First-principles data

Task: estimate the r2SCAN+rVV10 result for zirconium telluride (Zr₅Te₆) [P3̄m1] (for T = 600 K) (remark: metallic, and in good metals electrons carry most of the heat; the lattice part leaves out scattering by electrons, so may be too high).
Answer: phonon thermal conductivity along the a axis 0.66 W m⁻¹ K⁻¹, κ_lat (b axis) 0.66 W m⁻¹ K⁻¹ and lattice thermal conductivity along [001] 1.1 W m⁻¹ K⁻¹